Computed values

formula  space group  theory  remark  mean electron mass [m_e]
Ba3 Ca1 O4  Pm3̄m  HSE06 hybrid DFT  doubtful: two programs disagree under PBEsol  0.51
As3 Ba8 H4 Sb1  I4mm  HSE06 hybrid DFT  -  0.28